Computed values

t-Hf0.5Zr0.5O2 (100) slab in vacuum (P42/nmc, 8 cation layers), indexed using lattice parameters 3.6, 3.6 and 5.2 Å, alternating planes of hafnium and zirconium, uptake of 3 NH3 per 37 Å² cell on each face by PBEsol on r2SCAN+rVV10 geometries (remark: not checked against measurements) → surface energy (mean of both faces, relative to the crystal and free NH3 at 0 K) 0.22 J/m², energy relative to the bulk monoclinic (P21/c) phase and free NH3 at 0 K 170.5 meV per cation, energy of the crystal that it was cut from relative to the bulk monoclinic (P21/c) phase 106.7 meV per cation
4-cation-layer rutile (P42/mnm) TiO2(110) slab in vacuum, 2×1 cell (38 Å²), 1 O on each side, each exchanged for 2 Cl by HSE06 on r2SCAN+rVV10 geometries (remark: not checked against measurements) → surface energy (mean of both faces, relative to the crystal and free HCl and H2O at 0 K) 0.25 J/m², energy change from the bare film (per O replaced by 2 Cl, taking up HCl and giving off H2O, negative if favorable) -0.534 eV, magnitude of the difference between its faces' vacuum levels 0.00 eV, change in ionisation energy from the bare film (from the bulk band edge, mean of both faces) 0.65 eV
t-HfO2 (112) slab in vacuum (P42/nmc, 8 cation layers), Miller indices referred to a 3.6 × 3.6 × 5.2 Å cell, NH substituted for O, 1 per 36 Å² surface cell on each side by HSE06 on r2SCAN+rVV10 geometries (remark: not checked against measurements; it may have no barrier to the lower form; only metastable) → surface energy (mean of both faces, relative to the crystal and free NH3 and H2O at 0 K) 1.96 J/m², energy relative to the bulk monoclinic (P21/c) phase and free NH3 and H2O at 0 K 709.3 meV per cation
6-cation-layer rutile (P42/mnm) GeO2(101) slab in vacuum, (2×1) cell, 2 HF(ads)/46 Å² on each side by LDA on r2SCAN+rVV10 geometries (remark: not checked against measurements) → surface energy (mean of both faces, relative to the crystal and free HF at 0 K) 0.37 J/m², energy relative to the bulk rutile (P42/mnm) phase and free HF at 0 K 89.3 meV per cation, energy change from the bare film (per HF taken up, negative if favorable) -2.274 eV